We ran PET-OMAD-S+D3(BJ) (machine-learned potential) on KLaAg2I6 [R3] (remark: without LO-TO splitting) and found that its highest Γ-point phonon frequency is 137 1/cm.
When tetragonal AgIn2AsS2 [I-4m2] (at 1 GPa) is calculated with DFT (LDA) (remark: without LO-TO splitting), the highest Γ-point phonon frequency is 306 1/cm.
When tetragonal Li2TlBiO4 [I-42m] is calculated with DFT-r2SCAN (remark: without LO-TO splitting), the highest Γ-point phonon frequency is 484 1/cm.
When rhombohedral ordered K0.2Na0.8Br [R-3m] (on the lattice of KNa4Cl5) is calculated with DFT-PBEsol (remark: without LO-TO splitting), the highest Γ-point phonon frequency is 235 1/cm.
We ran DFT-r2SCAN on anti-B-sesquioxide-type magnesium nitride [C2/m] (remark: without LO-TO splitting) and found that its highest Γ-point phonon frequency is 687 1/cm.
We ran SevenNet-0+D3(BJ) (machine-learned potential) on Pt2ZrTiS4Se4 [C2/m] (remark: without LO-TO splitting) and found that its highest Γ-point phonon frequency is 305 1/cm.
We ran PET-OMAD-S (machine-learned potential) on monoclinic SnPb5S2Te4 [Cm] (remark: without LO-TO splitting) and found that its highest Γ-point phonon frequency is 175 1/cm.
We ran SG4 on cubic CuPbBi [F-43m] (at 3 GPa) (remark: without LO-TO splitting) and found that its highest Γ-point phonon frequency is 120 1/cm.
When orthorhombic Ti5Te [Cmmm] (at 8 GPa) is calculated with MACE-MPA-0 (machine-learned potential) (remark: without LO-TO splitting), the highest Γ-point phonon frequency is 263 1/cm.
When tetragonal TaCr7 [I4/mmm] is calculated with PET-OMat-S (machine-learned potential) (remark: without LO-TO splitting), the highest Γ-point phonon frequency is 319 1/cm.
We ran DFT-r2SCAN on rhombohedral Ta2TiNb3 [R-3m] (remark: without LO-TO splitting) and found that its highest Γ-point phonon frequency is 361 1/cm.
We ran DFT-PBEsol on hexagonal CrGe2 [P6222] (remark: without LO-TO splitting) and found that its highest Γ-point phonon frequency is 289 1/cm.